Calculated properties

* NaTlCrO3 [No. 33]: PBE+U lattice parameter a 7.395 Å, lattice parameter b 10.95 Å, cell length c 4.733 Å
* Lu2Co3Ga9 [No. 63]: DFT (PBE) lattice parameter a 12.67 Å, lattice parameter b 7.343 Å, cell length c 9.343 Å
* YTaO4 [I-4m2]: DFT (PBEsol) lattice parameter a 3.987 Å, cell length c 11.01 Å, crystal density 6.333 g/cm3, mean nearest-neighbor separation 2.011 Å [experiment: YTaO4 (phase not stated): density 7.5 g/cm³ (Nb-activated phosphor)]
* β-GaAlO3, uniaxially strained by +0.8% along [100]: DFT (PBEsol) lattice parameter a 12.20 Å, lattice parameter b 2.990 Å, cell length c 5.700 Å, crystal density 4.753 g/cm3, mean nearest-neighbor separation 1.807 Å, shortest O nearest-neighbour distance 1.765 Å
* ordered Sn0.5Si0.5C [No. 156]: DFT (PBE) lattice parameter a 3.350 Å, cell length c 16.53 Å, crystal density 5.296 g/cm3, mean nearest-neighbor separation 1.992 Å
* BiSbTe3 [No. 160], at 8 gigapascals: DFT (PBEsol) lattice parameter a 3.977 Å, cell length c 30.04 Å, crystal density 8.642 g/cm3, mean nearest-neighbor separation 3.028 Å, shortest Sb nearest-neighbour distance 2.989 Å, longest Sb–X distance (X = first-shell neighbor) 3.053 Å
* Na2Ni2B2O7 [No. 9]: PBE+U lattice parameter a 4.927 Å, lattice parameter b 8.476 Å, cell length c 15.28 Å, lattice angle β of the conventional cell 90.60 deg
* GeSi7 [P-43m]: DFT (PBE) lattice parameter a 5.508 Å, crystal density 2.675 g/cm3, mean nearest-neighbor separation 2.380 Å
* CrMnTe2 [No. 51], Pmma before structural optimization: DFT (PBEsol) lattice parameter a 5.823 Å, lattice parameter b 4.058 Å, cell length c 7.114 Å, crystal density 7.155 g/cm3, mean nearest-neighbor separation 2.760 Å, shortest Cr–X distance (X any atom) 2.753 Å
* HfVWC2 [No. 160]: DFT (PBEsol) lattice parameter a 3.080 Å, cell length c 21.55 Å, crystal density 12.30 g/cm3, mean nearest-neighbor separation 2.119 Å
* Eu2MnZn4 [No. 129]: PBE+U lattice parameter a 7.096 Å, cell length c 6.094 Å
* BiSbSeTe2 [No. 8]: PBE+D3(BJ) lattice parameter a 15.19 Å, lattice parameter b 4.186 Å, cell length c 9.443 Å, crystal density 7.370 g/cm3, mean nearest-neighbor separation 2.859 Å, lattice angle β of the conventional cell 93.92 deg
* nickelous carbonate [No. 167], spin polarisation off: r2SCAN meta-GGA lattice parameter a 4.552 Å, cell length c 14.68 Å, crystal density 4.491 g/cm3, mean nearest-neighbor separation 1.444 Å [experiment: NiCO3 (R-3c): density 4.4 g/cm³; NiCO3 (calcite type, R-3c): a = 4.598, c = 14.723 Å (299 K, X-ray diffraction)]
* NiFePBr, two-dimensional crystal, uniaxial strain εyy = +0.8%, y in-plane and ⊥ shortest lattice vector: DFT (PBEsol) lattice parameter a 3.462 Å, lattice parameter b 3.739 Å, mean nearest-neighbor separation 2.196 Å, vertical distance between the top and bottom atoms 2.762 Å, shortest Fe nearest-neighbour distance 2.151 Å, longest Fe–X distance (X = first-shell neighbor) 2.562 Å
* TiTaC2 [P2/m], -1.5% uniaxial strain along [001]: r2SCAN meta-GGA lattice parameter a 5.410 Å, lattice parameter b 3.128 Å, cell length c 7.516 Å, crystal density 9.901 g/cm3, mean nearest-neighbor separation 2.171 Å, shortest Ti nearest-neighbour distance 2.157 Å
* BaSc2ZrS4 [C2/m], -0.75% biaxial strain in the (001) plane: DFT (PBE) lattice parameter a 11.99 Å, lattice parameter b 3.698 Å, cell length c 8.153 Å, crystal density 4.162 g/cm3, mean nearest-neighbor separation 2.609 Å, shortest Zr nearest-neighbour distance 2.653 Å
* Al2B4N5P [No. 164]: PBE+D3(BJ) lattice parameter a 2.518 Å, cell length c 24.45 Å, crystal density 2.452 g/cm3, mean nearest-neighbor separation 1.808 Å
* PbSi5C3Ge3 [No. 156]: DFT (PBEsol) lattice parameter a 3.068 Å, cell length c 22.78 Å, crystal density 5.381 g/cm3, mean nearest-neighbor separation 2.214 Å
* In5GaSe6, sheet: DFT (PBEsol) lattice parameter a 6.848 Å, mean nearest-neighbor separation 2.577 Å, vertical distance between the top and bottom atoms 5.244 Å
* tetragonal BaTiO3 [P4mm], +1% uniaxial strain along [001]: DFT (PBE) lattice parameter a 3.983 Å, crystal density 5.780 g/cm3, mean nearest-neighbor separation 2.089 Å, shortest O nearest-neighbour distance 1.817 Å, longest O–X distance (X = first-shell neighbor) 2.002 Å, mean transverse strain ε_trans -0.209 % [experiment: unstrained BaTiO3 (tetragonal perovskite type, P4mm): a = 3.989, c = 4.029 Å; unstrained BaTiO3 (tetragonal, P4mm): density 6.02 g/cm³ (calculated from crystal structure)]
* Pt10Zn3Sn3 [No. 38], (100) plane strained biaxially by +1.2%: DFT (PBEsol) lattice parameter a 7.949 Å, lattice parameter b 7.776 Å, cell length c 8.177 Å, crystal density 16.45 g/cm3, mean nearest-neighbor separation 2.685 Å, shortest Zn nearest-neighbour distance 2.625 Å
* Si3CGe2 [No. 44], uniaxially strained by -1% along [010]: DFT (PBE) lattice parameter a 3.640 Å, lattice parameter b 10.92 Å, cell length c 5.230 Å, crystal density 3.860 g/cm3, mean nearest-neighbor separation 2.091 Å, shortest Ge nearest-neighbour distance 2.372 Å
* AgZn [P4/mmm]: DFT (PBE) (remark: doubtful: the k-mesh, or the interpolation on it, may be too coarse) lattice parameter a 3.159 Å, cell length c 3.236 Å
* carborundum [No. 186], (0001) plane strained biaxially by +1.6%: DFT (PBE) lattice parameter a 3.144 Å, cell length c 40.38 Å, crystal density 3.082 g/cm3, mean nearest-neighbor separation 1.903 Å, shortest C nearest-neighbour distance 1.901 Å, longest C–X distance (X = first-shell neighbor) 1.920 Å [experiment: unstrained SiC (α (hexagonal), P63mc): density 3.217 g/cm³]